Simulation summary

gallium(III) nitride (GaN) was studied in GW (G₀W₀@PBE), where its calculated direct gap E_g,dir equals 2.929 eV. Experiment gives it a band gap of 3.4 eV (2H). MgMn4S6 [R-3] was studied in PBEsol, where its net magnetization equals 0.03 μ_B/atom.